DFT (r2SCAN) predicts that TiCoPdAl (space group F-43m) has an energy of formation of -0.7 eV per atom.
r²SCAN+U shifted to the HSE06 gap predicts that InCrTeO6 (space group P-31c) has a refractive index at long wavelengths of 2.01, an electronic permittivity of 4.05, a refractive index at 589 nm of 2.06, a birefringence at long wavelengths of 0.112, a birefringence at 589 nm of 0.122 and a Abbe number of 31.
r²SCAN+U gives V4O7F5 (space group P1) an electron mass (along [111]) of 1.7 m_e, an electron mass (at 19° from the normal to the ac plane) of 7.8 m_e and an electron mass (at 25° from [10−1]) of 16 m_e.
r²SCAN+U gives Cu2CrO4 (space group I41/amd) an energy of formation of -1.3 eV per atom.
DFT (r2SCAN) gives CrCo3Ni4 (space group I4/mmm) an electrons per atom (filled shells, Cr 3d) of 5.2, a band centre from the Fermi level (filled shells, Cr 3d) of -2.15 eV, an electrons per atom (filled shells, Co 3d) of 7.7, a band centre from the Fermi level (filled shells, Co 3d) of -2.84 eV, an electrons per atom (filled shells, Ni 3d) of 8.8 and a band centre from the Fermi level (filled shells, Ni 3d) of -2.38 eV.
DFT (r2SCAN) predicts that V2C (space group P-3m1) has a mean Bader charge (V) of 0.88 e and a mean Bader charge (C) of -1.76 e.
DFT (r2SCAN) predicts that NbNi9As2 (space group P4/mmm) has a mean Bader charge (Nb) of 1.29 e, a mean Bader charge (Ni) of -0.09 e and a mean Bader charge (As) of -0.25 e.
DFT (r2SCAN) predicts that Zr2Mn12P7 (space group P-6) has an electrons per atom (filled shells, Zr 4d) of 3.2, a band centre from the Fermi level (filled shells, Zr 4d) of -3.04 eV, an electrons per atom (filled shells, Mn 3d) of 5.8, a band centre from the Fermi level (filled shells, Mn 3d) of -2.62 eV, an electrons per atom (filled shells, P 3p) of 3.9 and a band centre from the Fermi level (filled shells, P 3p) of -5.14 eV.
DFT (r2SCAN) predicts that Pd2PbBi (space group Cmc21) has a resistivity times mean free path along worst axis of 25.0 ×10⁻¹⁶ Ω m².
DFT (r2SCAN) predicts that La2FeSi2 (space group C2/m) has an energy of formation of -0.6 eV per atom.
DFT (r2SCAN) predicts that Sr6MgIn5 (space group Immm) has a nearest neighbours (Sr–In) of 3.47 Å and a nearest neighbours (Sr–Mg) of 3.56 Å.
DFT (r2SCAN) gives Ca3Y3N5 (space group P-1) an elastic constant (C45) of 7.0 GPa, an elastic constant (C46) of -0.7 GPa and an elastic constant (C56) of 4.3 GPa.
hybrid DFT (HSE06) gives VWF6 (space group R-3) a calculated least direct gap of 1.37 eV.
r²SCAN shifted to the HSE06 gap predicts that KIn(BF4)2 (space group P-3) has an onset of direct absorption at 1 per μm of 6.18 eV, a calculated onset above band gap of 0.25 eV, an onset of direct absorption at 10 per μm of 6.18 eV, a direct absorption at 589 nm of 0.00 per μm and an efficiency of an ideal solar cell 0.5 μm thick by direct absorption of 0.0 %.
DFT (r2SCAN) predicts that Ba2AgAu6Ga (space group R-3m) has a nearest neighbours (Au–Ga) of 2.50 Å, a nearest neighbours (Ag–Au) of 2.71 Å and a nearest neighbours (Ba–Au) of 3.50 Å.
r²SCAN+U gives Ra3Fe2O8 (space group R-3m) a Neel temperature of 35 K, a mean field temperature of 45 K, a Curie Weiss temperature of 37 K and a magnon bandwidth of 13 meV.